Simulation summary

r²SCAN+rVV10 run on bare Cu(111), reaction SiMe2(C2H4CF3)(NMe2) → C7H15F3NSi* + H* (by C-H scission; SiMe2(C2H4CF3)(NMe2) = (dimethylamino)dimethyl(3,3,3-trifluoropropyl)silane), 0.88 nm² cell (remark: crowded by its periodic images) finished: Bader charge of the reacting Cu atom at the transition state = 0.07 e, Bader charge of the reacting C atom at the transition state = 0.58 e, Bader charge of the reacting H atom at the transition state = -0.29 e